crystal & symmetry & case & theory & remark & result & experiment \\
\hline
Cs2VI5Br & I4mm & - & DFT-PBEsol & doubtful: it relaxed to a cell whose proportions differ from the given one's by over 8% & density of states within about 0.2 eV of the Fermi level 0.853 states/eV per atom; spin polarisation near the Fermi level 87.94 %; largest spin moment on one atom 1.219 μB & - \\
FeTi2Si2 & P4/mbm & - & SevenNet-0 (machine-learned potential) & - & elastic constant C44 76.41 GPa; Poisson's ratio (Hill average) 0.317; longitudinal speed of sound in a polycrystal 6.692 km/s; transverse speed of sound in a polycrystal 3.463 km/s; elastic Debye temperature 482.5 K & - \\
double perovskite MgLa2GeO6 & - & (0001) biaxial strain, ε = -1% & mBJ & - & computed band gap 4.57 eV & - \\
C9H5N & P-1 & under an applied pressure of 1.5 GPa & PET-OMat-S+D3(BJ) (machine-learned potential) & - & lowest optical phonon at the zone centre (negative if imaginary) 58.84 cm⁻¹ & - \\
PdGeSe4 & P2/m & (100) biaxial strain, ε = +1% & PBEsol+DMFT & - & largest lasting moment of a d shell in the paramagnet 0.030 μB; largest instantaneous moment of a d shell 0.961 μB; mass enhancement of the quasiparticles 1.015 & - \\
Na2Sb2SeS3 & C2/m & - & MS-B86bl & - & electron effective mass 0.26 m_e & - \\
Sn2SeSO10 & C2 & - & DFT-r2SCAN & - & computed smallest direct gap 2.946 eV & - \\
ScBi3Sb2S9 & P3m1 & - & HSE06+D3 & - & computed smallest direct gap 1.030 eV & - \\
Nb4MoSi3C8 & P3m1 & -0.8% biaxial strain in the (0001) plane & DFT-r2SCAN & - & lattice constant a 3.196 Å; lattice constant c 22.53 Å; density 5.398 g/cm³; mean distance to the nearest neighbour 1.975 Å; shortest distance from Si to its first shell of neighbours 1.913 Å; longest distance from Si to its first shell of neighbours 1.942 Å & - \\
NaLaTi2O6 & P4/mmm & -0.8% uniaxial strain along [110] & DFT-r2SCAN & - & mean transverse strain 0.213 % & - \\
SrCaPt2O6 (strontium calcium platinum oxide) & C2/m & - & DFT-r2SCAN & - & density 8.536 g/cm³; mean distance to the nearest neighbour 2.101 Å; lattice constant a 10.07 Å; lattice constant b 3.175 Å; lattice constant c 14.94 Å; β of the conventional cell 90.09 ° & - \\
Ti4CoNi3Si4 (titanium cobalt nickel silicide) & Pm & - & r2SCAN+rVV10 & - & density of states within about 0.4 eV of the Fermi level 0.610 states/eV per atom & - \\
HfSiO4 (hafnium(IV) silicate) & I41/amd & -0.5% [001] uniaxial strain & DFT-HSE06 & - & computed band gap 7.25 eV & unstrained HfSiO4 (amorphous): band gap = 6.0 eV \\
Cu2CdGeSeS3 & P1 & - & DFT-r2SCAN & - & electron effective mass 0.12 m_e & - \\
Si5GeSn4 & R3m & +1% biaxial strain in the (10-10) plane & DFT-PBEsol & - & computed band gap 0.00 eV & - \\
MgZn3Se4 (magnesium zinc selenide) & Cc & - & r2SCAN+D3(BJ)-ATM & - & volume 23.3 Å³/atom & - \\